We ran ωB97M-V//ωB97X-D3(BJ) on the gas-phase dissociative ionization e⁻ + MePO3H2 → CH3PO2OH⁺ (rearranged) + H + 2 e⁻ (parent molecule: methylphosphonic acid) (remark: not checked against measurements) and found that its 0 K thermochemical threshold energy is 12.57 eV.